How well do first-principles methods describe (H3O)NaH3IO6 (R3)?

### Density
| source | value | notes |
|---|---|---|
| r2SCAN+rVV10 | 3.25 g/cm³ | calculated |
| experiment | 3.219 g/cm³ | trigonal, 291 K |
| experiment | 3.22 g/cm³ | hexagonal, 298 K |